Computed values

crystal & symmetry & functional & n$_o$(589 nm) & refractive index along the c axis at 589 nm \\
\hline
γ-SnF2 & P41212 & r²SCAN shifted to the HSE06 gap & 1.85 & 1.88 \\